With DFT (r2SCAN), we obtain for a neutral sulfur vacancy defect (Vac_S) (site 2 of 2) in a sheet of ZrS2Br2 (30-atom host supercell, chemical potentials taken from the elemental phases) a formation enthalpy of 0.3 eV.
Calculations on neutral interstitial boron (B_i) in SnZn6Ag6 in C2/m (26-atom host supercell, chemical potentials taken from the elemental phases) with DFT (LDA) (remark: doubtful: it includes the strain energy of another functional's geometry) yield a formation enthalpy of 1.9 eV.
Calculations on a neutral phosphorus vacancy defect (Vac_P) (site 2 of 7) in Ga4B3P7 in Cm (42-atom host supercell, chemical potentials taken from the elemental phases) with DFT (PBEsol) yield a formation enthalpy of 3.1 eV.
Calculations on a neutral zinc vacancy defect (Vac_Zn) in ZnLa2O2 in I4/mmm (25-atom host supercell, chemical potentials taken from the elemental phases) with hybrid DFT (HSE06) (remark: doubtful: it includes the strain energy of another functional's geometry) yield a formation enthalpy of 0.2 eV.
Calculations on a neutral antimony-on-phosphorus antisite (Sb_P) (site 4 of 6) in Al4Ga3P6Sb in R3m (42-atom host supercell, chemical potentials taken from the elemental phases) with optPBE-vdW (remark: doubtful: it includes the strain energy of another functional's geometry) yield a formation enthalpy of 1.1 eV.
Calculations on a neutral tellurium self-interstitial (Te_i) in Zn2HgPbTe4 in Pmm2 (32-atom host supercell, chemical potentials taken from the elemental phases) with DFT (PBEsol) (remark: doubtful: a reported test of magnetic order or of stability may not show what is said of it) yield a formation enthalpy of 0.4 eV.
Calculations on a neutral C vacancy in Ta3NbC2N2 in P-6m2 (32-atom cell, from the pure elements) with PET-OMat-S (machine-learned potential) yield a formation enthalpy of 1.8 eV.
Calculations on a neutral nitrogen vacancy defect (Vac_N) (next to 4 Hf and 2 Nb) in NbHfN2 in Pbcm (32-atom host supercell, chemical potentials taken from the elemental phases) with DFT (PBEsol) yield a formation enthalpy of 3.3 eV.